Calculations on strontium calcium oxide (SrCaO2) in P4/mmm (superlattice with a 1 + 1 repeat) with revTPSS yield a formation energy from the elements of -2.8 eV/atom.

With r2SCAN+SOC, we obtain for TaNb2Au6Ga3 intermetallic in Cmmm a formation energy from the elements of -0.1 eV/atom.

With GGA-PBEsol, we obtain for nickel germanide (NiGe) in P4/nmm a formation energy from the elements of -0.3 eV/atom.

With HSE, we obtain for magnesium manganese phosphide (MgMnP) in P4/nmm (remark: doubtful) a formation energy from the elements of -0.5 eV/atom.

With r2SCAN+rVV10, we obtain for RuPt3 intermetallic in Pm-3m a formation energy from the elements of 0.1 eV/atom.

Calculations on Al4Fe3MnY2C2 in Fmmm with r2SCAN+rVV10 yield a formation energy from the elements of -0.2 eV/atom.

With PBEsol+D3, we obtain for barium calcium sulfide (BaCaS2) in R-3m a formation energy from the elements of -2.4 eV/atom.

With vdW-DF3-opt1, we obtain for Ba5Ca3Cd2 intermetallic in P1 (remark: doubtful: it includes the strain energy of another functional's geometry) a formation energy from the elements of -0.1 eV/atom.